Calculated properties

| crystal | symmetry | system | theory | result |
|---|---|---|---|---|
| monoclinic La3AlC3 | #14 | no spin | DFT (r2SCAN) | mean atomic volume 18.8 A^3/atom |
| (010)-oriented triclinic MgC20N2F28 surface | #2 | - | r²SCAN+rVV10 | E_surf 0.15 J/m2 |
| Y2Au3Al5 | Ibam | - | DFT (r2SCAN) | D_calc 7.75 g/cc; energy above the convex hull of competing phases 7 meV per atom; atomization energy per atom 4.38 eV per atom; electronic density of states at the Fermi level N(EF) 0.36 per eV per atom |
| hexagonal Hf3Se4 | #176 | - | r²SCAN+rVV10 | modulus of rigidity (G) 41 GPa; modulus of elasticity 103 GPa |
| monoclinic Cu2CoO5 | #15 | species: O2, start: crystal | DFT (r2SCAN) | first-step weight loss due to O2 release 6.0 % |
| monoclinic NiFeS4 | #14 | - | hybrid DFT (HSE06) | theoretical lowest direct bandgap 2.19 eV |
| (201)-oriented tetragonal Sr2Ta5O9 surface | #123 | - | DFT (r2SCAN) | E_surf 1.52 J/m2 |
| monoclinic Cu3ScO6 | #12 | - | DFT (r2SCAN) | ΔEf -1.30 eV per atom |